DFT results

Calculations on gaseous SiMe2F(NHSiMe3) (name: fluorodimethyl(trimethylsilylamino)silane) with ωB97X-D3(BJ) yield a largest C-Si-N angle (at the central atom) of 111 degrees and a F-Si-N angle (at the central atom) of 110 degrees. With ωB97X-D3(BJ), we obtain for gaseous SiMe3(dmae)⁺ (doublet, cation of: (2-dimethylaminoethoxy)trimethylsilane) a widest angle at silicon between Si–C and Si–N bonds of 115 °, a smallest ∠(C–Si–O) of 104 °, a widest angle at silicon between Si–C and Si–O bonds of 108 ° and a N-Si-O bond angle of 6 °.